Calculated properties

strontiofluorite (SrF2), (001) plane strained biaxially by -2.4% | DFT (r2SCAN) | energy relative to the unstrained cell 8.951 meV/atom | mean in-plane stress, positive in tension -3.495 GPa
AlB2N3 in I-4m2, tetragonal, (100) plane strained biaxially by -0.5% | PET-OMat-S (machine-learned potential) | energy relative to the unstrained cell 0.931 meV/atom | mean in-plane stress, positive in tension -3.955 GPa
anatase (TiO2), (110) plane strained biaxially by +1.5% | GFN1-xTB (tight binding) | energy relative to the unstrained cell 3.100 meV/atom | mean in-plane stress, positive in tension 3.185 GPa
Pt in Fm-3m, +2.4% shear strain between [110] and [001] | GFN1-xTB (tight binding) | energy relative to the unstrained cell -1.053 meV/atom | shear stress -0.571 GPa
B1 SrSe, (001) plane strained biaxially by +3% | optB88-vdW | energy relative to the unstrained cell 17.67 meV/atom | mean in-plane stress, positive in tension 2.818 GPa
ordered Ga0.5Al0.5N in P3m1, trigonal, (0001) plane strained biaxially by +2.4% | PET-OMat-S (machine-learned potential) | energy relative to the unstrained cell 16.25 meV/atom | mean in-plane stress, positive in tension 9.307 GPa
ferroelectric NaNO2, shear strain of +0.75% between the [010] and [100] directions | DFT-PBE | energy relative to the unstrained cell 0.020 meV/atom | shear stress 0.076 GPa
B1 BaTe, under uniaxial strain of +0.75% in the [001] direction | DFT-PBEsol | energy relative to the unstrained cell 0.506 meV/atom | uniaxial stress, positive in tension 0.546 GPa